Computed values

When the tellurium recoil atom in Sb₂Te₃ (antimony telluride) (tetradymite structure, bonded to 3 Sb, 140-atom cell at 0 K, at r2SCAN+rVV10's lattice, kicked along [0.93 -1 0.07 0.06], 19° from pointing at a bonded neighbour, on a line that passes 1.0 Å from the Sb atom 2.8 Å ahead, one trajectory after a recoil of 18.8 eV) is calculated with r²SCAN molecular dynamics, the displacement of the primary knock-on atom from its lattice site at 886.4 fs is 4.44 Å.